First-principles data

formula & space group & system & method & result \\
\hline
cubic MgRuNiGa & #216 & neutral Ni$_{\mathrm{Ru}}$ defect, 32-atom cell & DFT (LDA) & density of states within about 0.4 eV of the Fermi energy 0.425 states/eV per atom \\
BaPt2CuGa4 & R-3m & neutral O interstitial, 32-atom cell & DFT-r2SCAN & maximum host-atom displacement 0.188 Å \\